DFT results

When intermetallic TiIrRhIn [I-4m2, no. 119] is calculated with HSE12, the lowest zone-center optical phonon frequency (negative if imaginary) is 142.7 1/cm.
We ran BEEF-vdW on Ag2CdSiSSe3 [Cm, no. 8] and found that its V/N is 26.2 A^3/atom.